Compound, Case, Functional, Remark, Result
oxygen vacancy near the a-La2O3/a-HfO2 interface, "5.7 Å into the amorphous La2O3 from interface 1, total charge +1, reaction: H in the O vacancy → the vacancy + H on a nearby anion", DFT (r2SCAN), one path at one site in one model; may include a change elsewhere in the stack; a lower spin state wasn't relaxed; only H's modes are counted; not checked against measurements, "zero-point energy contribution to the forward reaction barrier for hydrogen (¹H) -0.047 eV; forward-barrier shift from zero-point motion with deuterium -0.033 eV; zero-point energy correction to the reverse barrier for hydrogen -0.158 eV; ZPVE correction to the reverse reaction barrier with D -0.111 eV; change in reaction energy due to zero-point energy, for hydrogen 0.111 eV; change in reaction energy due to zero-point energy, deuterated 0.078 eV"
"Ta(HI)(NH)I4* → Ta(NH)I4* + HI* on TaN(10-11) (ε phase, N-term.)", -, rev-vdW-DF2, further bonds break past the saddle, ZPE correction to the forward barrier 0.00 eV
normal Hf-O bond in the near-interface region of HfO2 on In-terminated InP(001), "3.0 Å into the amorphous HfO2 from interface 1, the upper cation-terminated (001) face of InP against HfO2, total charge 0, reaction: Hf-O + H2 → Hf-H + H-O", DFT (r2SCAN), "one path at one site in one model; the bonds that change differ from those named; only H's modes are counted, with one too many at the saddle; not checked against measurements", "zero-point energy contribution to the forward reaction barrier for hydrogen (¹H) -0.023 eV; forward-barrier shift from zero-point motion with deuterium -0.016 eV; zero-point energy correction to the reverse barrier for hydrogen -0.103 eV; ZPVE correction to the reverse reaction barrier with D -0.073 eV; change in reaction energy due to zero-point energy, for hydrogen 0.080 eV; change in reaction energy due to zero-point energy, deuterated 0.057 eV"
Si dangling bond back-bonded to two Si and one O near the HfO2/Si(001) interface, "0.6 Å into the Si from interface 2, the lower (001) face of Si against HfO2, total charge 0, reaction: Si-H + H2O → Si-OH + H2", DFT (r2SCAN), one path at one site in one model; only H's modes are counted; not checked against measurements, "zero-point energy contribution to the forward reaction barrier for hydrogen (¹H) -0.121 eV; forward-barrier shift from zero-point motion with deuterium -0.086 eV; zero-point energy correction to the reverse barrier for hydrogen 0.016 eV; ZPVE correction to the reverse reaction barrier with D 0.011 eV; change in reaction energy due to zero-point energy, for hydrogen -0.137 eV; change in reaction energy due to zero-point energy, deuterated -0.097 eV"
native O atom near the interface of GeO2 on Ge(001), "0.8 Å into the Ge from interface 2, total charge +1, reaction: H in a bond of the channel → H on the interface's O", DFT (r2SCAN), one path at one site in one model; only H's modes are counted; not checked against measurements, "zero-point energy contribution to the forward reaction barrier for hydrogen (¹H) -0.067 eV; forward-barrier shift from zero-point motion with deuterium -0.048 eV; zero-point energy correction to the reverse barrier for hydrogen -0.200 eV; ZPVE correction to the reverse reaction barrier with D -0.142 eV; change in reaction energy due to zero-point energy, for hydrogen 0.133 eV; change in reaction energy due to zero-point energy, deuterated 0.094 eV"
a Ge dangling bond (backed by two Si and one Ge) near the interface of SiO2 on relaxed Si0.25Ge0.75(001), "0.9 Å into the Si0.25Ge0.75 from interface 1, total charge 0, reaction: among the atoms of Ge• + HCl, a step that breaks Cl-H and forms Ge-H and Si-Cl", DFT (r2SCAN), "one path at one site in one model; a more direct path may be much lower; only one step of a longer route, starting from an intermediate; only H's modes are counted; not checked against measurements", "zero-point energy contribution to the forward reaction barrier for hydrogen (¹H) -0.090 eV; forward-barrier shift from zero-point motion with deuterium -0.064 eV; zero-point energy correction to the reverse barrier for hydrogen -0.077 eV; ZPVE correction to the reverse reaction barrier with D -0.055 eV; change in reaction energy due to zero-point energy, for hydrogen -0.013 eV; change in reaction energy due to zero-point energy, deuterated -0.009 eV"